Computed values

| Compound | Space group | System | Method | Remark | Result |
|---|---|---|---|---|---|
| Ge3 S1 Se2 | Amm2 | - | OFR2 | doubtful: it includes the strain energy of another functional's geometry | energy of mixing from GeS and GeSe in the Amm2 structure 6.141 meV/atom |
| Cl1 Sb1 Se1 | - | S on the Se site in a sheet, substituted fraction x = 1/10 | PET-OMat-S (machine-learned potential) | - | substitution energy 0.00 eV |
| intermetallic PtIn2 | Fm-3m | As on the Pt site, substituted fraction x = 1/8 | r²SCAN | - | lattice constant a 6.442 Å; mean distance from the doped site to its 8 nearest neighbours 2.934 Å; change in volume per atom 1.804 % |
| YZn2Ge2 | Cmcm | - | PET-MAD-S 1.6 (machine-learned potential) | - | shear modulus (Hill average) 36.58 GPa; Young's modulus (Hill average) 94.39 GPa; Poisson's ratio (Hill average) 0.290; longitudinal speed of sound in a polycrystal 4.338 km/s; transverse speed of sound in a polycrystal 2.359 km/s; elastic Debye temperature 296.6 K |
| intermetallic Hf4V3Fe3W2 | R-3m | - | BEEF-vdW | doubtful: it includes the strain energy of another functional's geometry | energy of formation -0.14 eV per atom |
| As1 Ga3 N1 P1 | P3m1 | neutral vacant Ga site (site 4 of 6), 36 atoms/cell | LDA | - | largest spin moment on one atom 0.707 μB |
| intermetallic Ti6IrBi | Pm-3 | Ni on the Ir site, substituted fraction x = 1/4 | HSE | - | density of states within about 0.4 eV of the Fermi level 0.622 states/eV per atom |
| BaAu2SnS4 | I222 | - | GGA-PBEsol | - | volume 25.4 Å³ per atom |
| Cu2SnCl6 (copper tin chloride) | R-3 | two-dimensional (2D) nanosheet, layer number N = 1 | r2SCAN+D3(BJ) | - | hole mass (harmonic mean over directions) 2.344 m_e |
| Cs2TiF6 (cesium titanium fluoride) | Fm-3m | (110) surface plane, film thickness 6.4 Å | HISS+SOC | - | calculated smallest direct gap 8.398 eV |
| NiAs-type AlP | P63/mmc | Mo on the Al site, substituted fraction x = 1/24 | HISS | - | density of states within about 0.4 eV of the Fermi level 0.073 states/eV per atom; spin polarisation near the Fermi level 12.95 %; net spin moment of the cell 2.54 μB; largest spin moment on one atom 2.034 μB |
| orthorhombic BeSiN2 | - | Bi on the Si site, substituted fraction x = 1/16 | r²SCAN | - | lattice constant a 5.023 Å; lattice constant b 5.785 Å; lattice constant c 4.719 Å; mean distance from the doped site to its 4 nearest neighbours 2.131 Å; change in volume per atom 2.823 % |
| intermetallic La2Zn7Ga | P-4m2 | - | rev-vdW-DF2 | - | density of states within about 0.4 eV of the Fermi level 0.574 states/eV per atom |
| intermetallic Pd2Cu | I4/mmm | Zn on the Cu site, substituted fraction x = 1/9 | HISS | doubtful | density of states within about 0.4 eV of the Fermi level 0.401 states/eV per atom |
| delafossite AgAlO2 | R-3m | Ru substituting for Al, 1 in 7 | revTPSS | doubtful: it includes the strain energy of another functional's geometry | substitution energy 6.37 eV |
| intermetallic Hf3RuCu2 | P4/mmm | - | PET-OMAD-S (machine-learned potential) | - | lowest optical phonon at the zone centre (negative if imaginary) 65.59 cm⁻¹ |